Calculated properties

With r2SCAN, we obtain for Sr2PtSn6 (Amm2) an imaginary part of the interband dielectric function at 0.5 eV of 38, an imaginary part of the interband dielectric function at 0.75 eV of 30, an imaginary part of the interband dielectric function at 1 eV of 29, an imaginary part of the interband dielectric function at 1.25 eV of 21, an imaginary part of the interband dielectric function at 1.5 eV of 18 and an imaginary part of the interband dielectric function at 2 eV of 16.

With r2SCAN, we obtain for β-BaZn$_{2}$P$_{2}$ a bulk elastic modulus of 61 GPa.

Calculations on Ag$_{2}$SnSe$_{3}$ (Fdd2) with r2SCAN+rVV10 yield a formation energy of -0.3 eV atom⁻¹.

Calculations on SnS (P2$_{1}$2$_{1}$2$_{1}$) with r2SCAN+rVV10 yield a stiffness matrix element C$_{44}$ of 18.1 GPa, a stiffness matrix element C$_{55}$ of 16.7 GPa and a stiffness matrix element C$_{66}$ of 2.4 GPa.

Calculations on V$_{2}$Rh$_{9}$Cu (P4/mmm) with r2SCAN yield a V 3d contribution to N(E$_{F}$) in states per eV per V atom of 0.79, a Rh 4d contribution to N(E$_{F}$) in states per eV per Rh atom of 0.76 and a Cu 3d contribution to N(E$_{F}$) in states per eV per Cu atom of 0.34.

Calculations on Au$_{2}$Sb (Cmcm) with r2SCAN yield a stiffness matrix element C$_{44}$ of 11.2 GPa, a stiffness matrix element C$_{55}$ of 14.6 GPa and a stiffness matrix element C$_{66}$ of 32.5 GPa.

With r2SCAN+rVV10, we obtain for KNp$_{2}$S$_{4}$ (P2/m) a formation energy of -1.9 eV atom⁻¹.

Calculations on Ac$_{4}$NiRhBr$_{2}$ (P2/m) with r2SCAN+rVV10 yield an average Bader volume per Ac atom of 30.1 Å3, an average Bader volume per Ni atom of 29.3 Å3, an average Bader volume per Rh atom of 33.4 Å3 and an average Bader volume per Br atom of 38.7 Å3.